Simulation summary

Compound & Space group & System & experimental value & Functional & Remark & Result \\
\hline
chalcopyrite AlCuTe$_2$ & - & - & refractive index = 3.3 (chalcopyrite) & HSE & - & electronic permittivity 7.80; refractive index 2.79; birefringence 0.002; reflectance below the gap 0.224; electronic polarisability 17.9 Å³ per formula unit \\
Al4CaBaO8 & Imm2, No. 44 & electrons as charge carriers & - & HSE06 + spin-orbit coupling & - & Seebeck coefficient at 600 K (doping 1e+18 per cm³) -469 μV/K; Seebeck coefficient at 600 K (doping 1e+19 per cm³) -274 μV/K; Seebeck coefficient at 600 K (doping 1e+20 per cm³) -107 μV/K \\
HfMo2 & Fd-3m & - & - & r²SCAN & - & rms displacement along one axis at 298 K (Hf) 0.064 Å; rms displacement along one axis at 298 K (Mo) 0.060 Å \\
MnAsO4 & P21/c & at 600 K & - & r2SCAN+U & - & lattice thermal conductivity (a) 2.1 W/(m K); lattice thermal conductivity (b) 2.1 W/(m K); lattice thermal conductivity (c) 2.3 W/(m K) \\
AgCo$_5$S$_8$ & F-43m & 600 K & - & r²SCAN & - & frequency below which heat is carried (50%) 42 cm-1; frequency below which heat is carried (90%) 154 cm-1 \\
NbSb$_2$ & C2/m & - & - & r2SCAN + spin-orbit coupling & The undoped crystal's own electrons and holes change the coefficient by 10 μV/K or more up to 10²⁰ per cm³ at 300 K, up to 10²¹ at 600 K and up to 10²¹ at 900 K, and the second set's often at heavier doping and lower temperature too. Those values, of which some even have their sign reversed, hang on the overlap, and on giving electrons and holes the same relaxation time. HSE06 gives these bands no gap & undoped Seebeck coefficient (300 K) -4 μV/K; undoped Seebeck coefficient (600 K) -18 μV/K; undoped Seebeck coefficient (900 K) -19 μV/K \\
BiCuLa$_2$S$_5$ & Pnma & holes in the valence band & - & HSE06 + spin-orbit coupling & - & highest power factor over relaxation time (300 K) 8.1 ×10¹⁰ W/(m K² s); highest power factor over relaxation time (600 K) 15 ×10¹⁰ W/(m K² s); highest power factor over relaxation time (900 K) 18 ×10¹⁰ W/(m K² s) \\
GePtSe$_4$ & C2/m & - & - & r2SCAN + spin-orbit coupling & The undoped crystal's own electrons and holes change the coefficient by 10 μV/K or more up to 10¹⁸ per cm³ at 600 K and up to 10¹⁹ at 900 K, and the second set's often at heavier doping and lower temperature too. Those values hang on the gap, and on giving electrons and holes the same relaxation time. r2SCAN usually makes a gap too narrow. HSE06 gives these bands a gap of 0.94 eV & undoped conductivity over relaxation time (best conducting, 600 K) 0.027 ×10¹⁸ per Ω m s; undoped conductivity over relaxation time (best conducting, 900 K) 0.39 ×10¹⁸ per Ω m s; undoped conductivity over relaxation time (second, 600 K) 0.011 ×10¹⁸ per Ω m s; undoped conductivity over relaxation time (second, 900 K) 0.21 ×10¹⁸ per Ω m s; undoped conductivity over relaxation time (third, 600 K) 0.011 ×10¹⁸ per Ω m s; undoped conductivity over relaxation time (third, 900 K) 0.18 ×10¹⁸ per Ω m s \\